DFT results

Within r2SCAN+rVV10, PaNaXe₂Br₆ (Fm-3m) is found to have a bulk modulus B0 of 13 GPa.
Within r2SCAN+rVV10, KTaCl6 (R-3) is found to have a bulk modulus B0 of 14 GPa.
ordered Zr₀.₈₇₅Ti₀.₁₂₅O₂ (P1) was studied in r²SCAN, where its bulk modulus B0 equals 195 GPa.
TlBO₃ (R-3c) was studied in r²SCAN, where its bulk modulus B0 equals 142 GPa.